a-InGaZnO4 obtained at a quenching rate of 270 K ps⁻¹, O atom (bonded to 2 In and 1 Ga; 3.13 Å from the defect) at an O vacancy holding one H (charge +1; as H on metal; the missing O was bonded to 2 In, 1 Ga and 1 Zn; nearest metals In at 2.0 Å, Zn at 2.2 Å, In at 2.8 Å, Ga at 3.3 Å and Ga at 3.5 Å) | r2SCAN (remark: such values missed their lab check; a learned potential made the glass; includes a lasting rearrangement of the glass) | NQCC C_Q for ¹⁷O 6.20 MHz | ηQ 0.24